## S at the Σ11 (332)[1-10] symmetric tilt grain boundary in bcc Mo, 1.07 solute atoms per nm²
PBEsol results
remark: the same calculation in r2SCAN missed its lab check
segregation energy at the most favorable segregation site, referenced to the lowest-energy bulk Mo site (negative means segregation is favorable): -1.93 eV

## amorphous InGaZnO4, O atom (neighbours Ga at 1.93 Å (which has 5 O), Zn at 2.15 Å (4 O), In at 2.23 Å (6 O), In at 2.23 Å (4 O); 2.47 Å from the defect) at an O vacancy (charge +2; the missing O was bonded to 1 In, 1 Ga and 1 Zn; nearest metals Ga at 2.1 Å, Zn at 2.1 Å, In at 2.5 Å, Ga at 3.0 Å and Zn at 3.4 Å), 1 eV broadening, energy scale calibrated to ZnO's measured peak
r²SCAN with a full core hole results
remark: such values missed their lab check; a learned potential made the glass
leading-edge position of the O K-edge XAS at σ_abs = 0.25 Mb: 531.80 eV
O K-edge XAS centroid (528–548 eV): 538.42 eV
energy of the 1st of 4 peaks in the oxygen K-edge X-ray absorption spectrum: 533.3 eV
energy of the 2nd of 4 peaks in the O K-edge XANES: 535.2 eV
O K-edge XAS peak energy E_peak (3rd of 4): 540.0 eV
4th peak energy in O K-XANES (of 4 peaks): 544.8 eV

## polar orthorhombic (Pca21) HfO2 with Sn on 12.5% of the cation sites, stress-free, one quasi-random Hf28Sn4O64 cell, uniform polarization reversal with oxygen crossing the cation planes, through Pbcm
PBEsol results
remark: the same calculation in r2SCAN+rVV10 missed its lab check; real films switch at far lower fields
intrinsic coercive field from the maximum slope of the switching path, forward: 16.9 MV/cm
Ec (intrinsic, max. path slope, backward): 16.9 MV/cm

## α-cristobalite SiO2(101) with 4.9 single silanols per nm², reaction O-HfI3* + H → O-HfI2* + HI (ligand's removal by a hydrogen atom; following O-H* + HfI4 → O-HfI3* + HI; the grafted Hf is bonded to one O and one OH of the surface), 1.63 nm² cell
RPBE//r²SCAN+rVV10 results
remark: not checked against measurements
adsorption energy of the reactant before it reacts (negative values mean binding): 0.05 eV
energy change on going from the separated reactants to the separated products: 0.09 eV
reaction energy ΔE, separated reactants → adsorbed products (before desorption): -0.22 eV
energy required to desorb the gaseous product: 0.31 eV

## HNMe2 adsorbed on Ge(100)-(2×1), with one Cl on each dimer atom, undissociated, 0.78 molecules/nm²
HSE06-D3//r²SCAN+rVV10 results
remark: not checked against measurements
binding energy to the surface (negative if bound): -0.51 eV

## slab model of the tetragonal HfO2 (100) surface (P42/nmc, free-standing, 8 cation layers), indexed using lattice constants 3.6 × 3.6 × 5.2 Å, O-to-N exchange, 1 × (3 O out, 2 N in) per face per lateral cell of 37 Å²
r²SCAN+rVV10 results
remark: not checked against measurements; it may have no barrier to the lower form; only metastable
avg. bond length of surface O (CN = 2): 2.03 angstrom
average net atomic charge (Bader) of surface oxygen with 2 cation neighbors: -1.34 e
avg. bond length of surface O (CN = 3): 2.11 angstrom
average net atomic charge (Bader) of surface oxygen with 3 cation neighbors: -1.32 e

## ZrO2:Ge in the polar orthorhombic phase at 12.5% cation substitution, the dopants filling adjacent (100) cation planes in turn, cell and ions relaxed to zero stress, Zr28Ge4O64 cell, single-domain state, 1 along the long axis, 3 along P measured from the fluorite phase
r2SCAN results
remark: not checked against measurements
e33 piezoelectric coefficient: -1.32 C m⁻²
e31 piezoelectric coefficient: -1.79 C m⁻²
e32 piezoelectric coefficient: -1.66 C m⁻²
e15 piezoelectric coefficient: -0.24 C m⁻²
e24 piezoelectric coefficient: 0.78 C m⁻²

## Ru [P63/mmc], free-standing 0.7 nm thick (10-10) film, 6 atomic layers, both faces Ru-terminated and cut 0.78 Å above the next layer
r2SCAN results
remark: this method missed its lab check on elements' work functions; magnetic here, unlike the bulk, perhaps spuriously
WF: 4.79 eV